formula, space group, system, method, remark, net spin magnetization integrated over the cell [Bohr magnetons], largest atomic spin magnetic moment [Bohr magnetons]
HfSnPtS₆, -, "antimony substituting for platinum in a sheet, 1 in 4", LDA, "doubtful: the moment doesn't fit the electron count, so bands are partly filled on this k-mesh", 0.500, 0.068
Fe₂Zn₂OTe₃, P222₁, "neutral iron vacancy defect, 32-atom cell", HSE06, -, 3.337, 3.352
stannite Cu₂CdSiTe₄, I4̄2m, "selenium substituting for copper, 1 in 8", PBEsol, "doubtful: the moment doesn't fit the electron count, so bands are partly filled on this k-mesh", 0.594, 0.146
Al₂NP, P3m1, "oxygen substituting for phosphorus (site 2 of 2), 1 in 8", HSE06, doubtful, 0.000, 0.000